Simulation summary

With ωB97X-D3(BJ), we obtain for gaseous V(NMe2)2⁺ (triplet, cation of: bis(dimethylamido)vanadium) a V–N distance (center to ligand) of 1.785 Å and an angle N-V-N of 115 degrees.
Calculations on gaseous V(NHtBu)4 with PBE0-D3(BJ) yield an interatomic distance between the central vanadium atom and the nitrogen atom of the ligand of 1.852 Å, an IAO partial charge of the central V atom of 1.30 e and a net Bader charge on the V center of 1.98 e.
With PBE0-D3(BJ), we obtain for gaseous V(NtBu)Cl3 an interatomic distance between the central vanadium atom and the nitrogen atom of the ligand of 1.583 Å, an interatomic distance between the central vanadium atom and the chlorine atom of the ligand of 2.152 Å, an IAO partial charge of the central V atom of 1.11 e and a net Bader charge on the V center of 1.94 e.
With ωB97X-D3(BJ), we obtain for gaseous V(NMe2)4 (name: tetrakis(dimethylamido)vanadium) a V–N distance (center to ligand) of 1.853 Å, a smallest N–V–N valence angle of 109 degrees and a largest nitrogen–vanadium–nitrogen bond angle of 110 degrees.
Calculations on gaseous [V(NEtMe)4]2 with PBE0-D3(BJ) (remark: a ground state's spin is unsure) yield an interatomic distance between the central vanadium atom and the nitrogen atom of the ligand of 1.862 Å, an IAO partial charge of the central V atom of 1.28 e, a net Bader charge on the V center of 1.95 e and an interatomic distance between the two central atoms of 6.736 Å.
With ωB97X-D3(BJ), we obtain for gaseous V(NMe2)⁻ (quartet, anion of: (dimethylamido)vanadium) a V–N distance of 1.930 Å.
Calculations on gaseous V(NH2)4 with PBE0-D3(BJ) yield an interatomic distance between the central vanadium atom and the nitrogen atom of the ligand of 1.847 Å, an IAO partial charge of the central V atom of 1.38 e and a net Bader charge on the V center of 2.02 e.
Calculations on gaseous V(NH2)2 (name: diamidovanadium) with ωB97X-D3(BJ) yield a V–N distance (center to ligand) of 1.899 Å and an angle N-V-N of 140 degrees.